## LaRhSi (P2_13)
r2SCAN+rVV10 results
total magnetic moment per atom: 0.00 Bohr magnetons per atom